We ran PET-OMat-S (machine-learned potential) on tetragonal SnAg2Ca in P4/mmm and found that its elastic stiffness coefficient c44 is 24.69 GPa, its Hill-averaged Poisson ratio is 0.302, its longitudinal wave speed cL in a polycrystal is 3.494 km s⁻¹, its speed of sound (shear waves, polycrystal) is 1.862 km s⁻¹ and its Debye temperature from elastic constants is 218.3 K.
We ran SevenNet-0 (machine-learned potential) on rhombohedral Cu2AuLa in R3m and found that its elastic stiffness coefficient c44 is 21.06 GPa, its Hill-averaged Poisson ratio is 0.372, its longitudinal wave speed cL in a polycrystal is 3.474 km s⁻¹, its speed of sound (shear waves, polycrystal) is 1.571 km s⁻¹ and its Debye temperature from elastic constants is 193.1 K.
When ZnInAlS4 in I-4 is calculated with PET-OMAD-S (machine-learned potential), the elastic stiffness coefficient c44 is 33.20 GPa, the Hill-averaged Poisson ratio is 0.250, the longitudinal wave speed cL in a polycrystal is 4.530 km s⁻¹, the speed of sound (shear waves, polycrystal) is 2.614 km s⁻¹ and the Debye temperature from elastic constants is 309.8 K.
We ran PET-MAD-S 1.6 (machine-learned potential) on trigonal MgBa2S3 in P-3m1 and found that its elastic stiffness coefficient c44 is 34.43 GPa, its Hill-averaged Poisson ratio is 0.303, its longitudinal wave speed cL in a polycrystal is 4.601 km s⁻¹, its speed of sound (shear waves, polycrystal) is 2.444 km s⁻¹ and its Debye temperature from elastic constants is 270.1 K.
When tetragonal LiRbSe in P4/nmm is calculated with PET-OMat-S (machine-learned potential), the elastic stiffness coefficient c44 is 12.00 GPa, the Hill-averaged Poisson ratio is 0.238, the longitudinal wave speed cL in a polycrystal is 3.343 km s⁻¹, the speed of sound (shear waves, polycrystal) is 1.959 km s⁻¹ and the Debye temperature from elastic constants is 215.0 K.
We ran PET-OMAD-S (machine-learned potential) on hexagonal Al5Mo in P6322 and found that its elastic stiffness coefficient c44 is 99.50 GPa, its Hill-averaged Poisson ratio is 0.205, its longitudinal wave speed cL in a polycrystal is 7.715 km s⁻¹, its speed of sound (shear waves, polycrystal) is 4.701 km s⁻¹ and its Debye temperature from elastic constants is 625.1 K.
We ran SevenNet-l3i5 (machine-learned potential) on CdSnTeO6 in P312 and found that its elastic stiffness coefficient c44 is 27.87 GPa, its Hill-averaged Poisson ratio is 0.325, its longitudinal wave speed cL in a polycrystal is 5.042 km s⁻¹, its speed of sound (shear waves, polycrystal) is 2.566 km s⁻¹ and its Debye temperature from elastic constants is 358.7 K.
We ran PET-MAD-S 1.6 (machine-learned potential) on rhombohedral AlGa4P3Sb2 in R3m and found that its elastic stiffness coefficient c44 is 35.29 GPa, its Hill-averaged Poisson ratio is 0.250, its empirical-model Hv is 5.876 GPa, its longitudinal wave speed cL in a polycrystal is 5.080 km s⁻¹, its speed of sound (shear waves, polycrystal) is 2.932 km s⁻¹ and its Debye temperature from elastic constants is 338.1 K.